LAK with a full core hole on r2SCAN geometries gives an O atom (neighbours Zn at 1.91 Å (which has 4 O), Zn at 1.92 Å (4 O), Zn at 1.97 Å (4 O), Zn at 2.08 Å (4 O)) in amorphous InGaZnO4 (cooled at 270 K/ps) (defect-free, quenched sample 2, 1 eV broadening, energy scale calibrated to ZnO's measured peak) (remark: not checked against measurements; a learned potential made the glass) a peak absorption cross section at the oxygen K edge (1st peak out of 3) of 1.38 Mb, an O K-edge absorption cross section at the 2nd of 3 peaks of 0.71 Mb and a peak absorption cross section σ_peak at the oxygen K edge (3rd peak out of 3) of 0.51 Mb.